DFT results

* P21/c monoclinic Hf<sub>0.5</sub>Zr<sub>0.5</sub>O<sub>2</sub> with 6.25% Al and 3.12% Ti cation-site substitution and 1.56% compensating O-site vacancies, zero stress, one Zr<sub>15</sub>Hf<sub>14</sub>Al<sub>2</sub>TiO<sub>63</sub> special quasirandom structure (SQS): HSE06 on r²SCAN+rVV10 geometries (remark: not checked against measurements) ΔE<sub>HOMO</sub> relative to the polar Pca2_1 phase, aligned at the anions 0.10 eV, conduction band minimum relative to that of the polar Pca21 phase (aligned at the anions) 0.05 eV
* antipolar orthorhombic Pbca HfO<sub>2</sub> with cation fractions of 6.25% strontium and 12.5% tantalum, zero stress, one Hf<sub>26</sub>Ta<sub>4</sub>Sr<sub>2</sub>O<sub>64</sub> special quasirandom structure (SQS): HSE06 on r²SCAN+rVV10 geometries (remark: not checked against measurements) ΔE<sub>HOMO</sub> relative to the polar Pca2_1 phase, aligned at the anions 0.48 eV, conduction band minimum relative to that of the polar Pca21 phase (aligned at the anions) -0.17 eV
* Sc/W co-doped orthorhombic Pbcn Hf<sub>0.5</sub>Zr<sub>0.5</sub>O<sub>2</sub> with 6.25% Sc and 3.12% W on the cation sites, zero stress, one Zr<sub>15</sub>Hf<sub>14</sub>Sc<sub>2</sub>WO<sub>64</sub> special quasirandom structure (SQS): HSE06 on r²SCAN+rVV10 geometries (remark: not checked against measurements) ΔE<sub>HOMO</sub> relative to the polar Pca2_1 phase, aligned at the anions -0.37 eV, conduction band minimum relative to that of the polar Pca21 phase (aligned at the anions) 0.14 eV
* P21/c monoclinic phase of Hf<sub>0.5</sub>Zr<sub>0.5</sub>O<sub>2</sub> with Si dopants on 6.25% of cation sites and Ce co-dopants on 6.25%, zero stress, one Hf<sub>14</sub>Zr<sub>14</sub>Si<sub>2</sub>Ce<sub>2</sub>O<sub>64</sub> special quasirandom structure (SQS): HSE06 on r²SCAN+rVV10 geometries (remark: not checked against measurements; the monoclinic phase is strongly distorted) ΔE<sub>HOMO</sub> relative to the polar Pca2_1 phase, aligned at the anions -0.07 eV, conduction band minimum relative to that of the polar Pca21 phase (aligned at the anions) -0.15 eV
* Hf<sub>0.75</sub>Zr<sub>0.25</sub>O<sub>2</sub> with the monoclinic P21/c structure and 6.25% cationic substitution by Ge, zero stress, one Hf<sub>23</sub>Zr<sub>7</sub>Ge<sub>2</sub>O<sub>64</sub> special quasirandom structure (SQS): HSE06 on r²SCAN+rVV10 geometries (remark: not checked against measurements) ΔE<sub>HOMO</sub> relative to the polar Pca2_1 phase, aligned at the anions 0.07 eV, conduction band minimum relative to that of the polar Pca21 phase (aligned at the anions) -0.26 eV
* antipolar orthorhombic Pbca ZrO<sub>2</sub> with cation fractions of 3.12% silicon and 3.12% cerium, zero stress, one Zr<sub>30</sub>SiCeO<sub>64</sub> special quasirandom structure (SQS): HSE06 on r²SCAN+rVV10 geometries (remark: not checked against measurements) ΔE<sub>HOMO</sub> relative to the polar Pca2_1 phase, aligned at the anions 0.06 eV, conduction band minimum relative to that of the polar Pca21 phase (aligned at the anions) 0.08 eV
* Tb-doped monoclinic Hf<sub>0.5</sub>Zr<sub>0.5</sub>O<sub>2</sub> (P21/c) with Tb on 6.25% of cation sites and charge-compensating vacancies on 1.56% of O sites, zero stress, one Hf<sub>15</sub>Zr<sub>15</sub>Tb<sub>2</sub>O<sub>63</sub> special quasirandom structure (SQS): HSE06 on r²SCAN+rVV10 geometries (remark: not checked against measurements; 4f levels left out) ΔE<sub>HOMO</sub> relative to the polar Pca2_1 phase, aligned at the anions 0.05 eV, conduction band minimum relative to that of the polar Pca21 phase (aligned at the anions) 0.46 eV
* antipolar orthorhombic (Pbca) ZrO2 with Mg on 3.12% of the cation sites and W on 3.12% of the cation sites, stress-free, one quasi-random Zr30MgWO64 cell: HSE06 on r²SCAN+rVV10 geometries (remark: not checked against measurements) ΔE<sub>HOMO</sub> relative to the polar Pca2_1 phase, aligned at the anions -0.14 eV, conduction band minimum relative to that of the polar Pca21 phase (aligned at the anions) -0.05 eV
* m-ZrO<sub>2</sub> (P21/c) with 3.12% N and 3.12% Cl on the anion sublattice, fully relaxed Zr<sub>32</sub>O<sub>60</sub>N<sub>2</sub>Cl<sub>2</sub> supercell: HSE06 on r²SCAN+rVV10 geometries (remark: not checked against measurements) ΔE<sub>HOMO</sub> relative to the polar Pca2_1 phase, aligned at the anions -0.18 eV, conduction band minimum relative to that of the polar Pca21 phase (aligned at the anions) -0.17 eV
* Al+W co-substituted HfO<sub>2</sub> with the tetragonal P42/nmc structure (cation-site fractions: 12.5% Al, 6.25% W), zero stress, one Hf<sub>26</sub>Al<sub>4</sub>W<sub>2</sub>O<sub>64</sub> special quasirandom structure (SQS): HSE06 on r²SCAN+rVV10 geometries (remark: not checked against measurements; the tetragonal cell is distorted, and is tetragonal only on average) ΔE<sub>HOMO</sub> relative to the polar Pca2_1 phase, aligned at the anions -0.16 eV, conduction band minimum relative to that of the polar Pca21 phase (aligned at the anions) 0.37 eV
* antipolar orthorhombic Pbca ZrO<sub>2</sub> with cation fractions of 9.38% scandium and 9.38% vanadium, zero stress, one Zr<sub>26</sub>Sc<sub>3</sub>V<sub>3</sub>O<sub>64</sub> special quasirandom structure (SQS): HSE06 on r²SCAN+rVV10 geometries (remark: not checked against measurements) ΔE<sub>HOMO</sub> relative to the polar Pca2_1 phase, aligned at the anions -0.04 eV, conduction band minimum relative to that of the polar Pca21 phase (aligned at the anions) -0.04 eV
* antipolar orthorhombic Pbca HfO<sub>2</sub> with cation fractions of 9.38% gallium and 9.38% vanadium, zero stress, one Hf<sub>26</sub>Ga<sub>3</sub>V<sub>3</sub>O<sub>64</sub> special quasirandom structure (SQS): HSE06 on r²SCAN+rVV10 geometries (remark: not checked against measurements) ΔE<sub>HOMO</sub> relative to the polar Pca2_1 phase, aligned at the anions 0.02 eV, conduction band minimum relative to that of the polar Pca21 phase (aligned at the anions) 0.00 eV
* tetragonal (P42/nmc) phase of Hf<sub>0.5</sub>Zr<sub>0.5</sub>O<sub>2</sub> with cation-site Y on 3.12% of cation sites and anion-site H on 1.56% of anion sites, zero stress, one Zr<sub>16</sub>Hf<sub>15</sub>YO<sub>63</sub>H special quasirandom structure (SQS): HSE06 on r²SCAN+rVV10 geometries (remark: not checked against measurements) ΔE<sub>HOMO</sub> relative to the polar Pca2_1 phase, aligned at the anions 0.05 eV, conduction band minimum relative to that of the polar Pca21 phase (aligned at the anions) 0.09 eV
* antipolar orthorhombic (Pbca) HfO2 with S on 3.12% of the anion sites, fully relaxed Hf<sub>32</sub>O<sub>62</sub>S<sub>2</sub> supercell: HSE06 on r²SCAN+rVV10 geometries (remark: not checked against measurements) ΔE<sub>HOMO</sub> relative to the polar Pca2_1 phase, aligned at the anions -0.86 eV, conduction band minimum relative to that of the polar Pca21 phase (aligned at the anions) -0.17 eV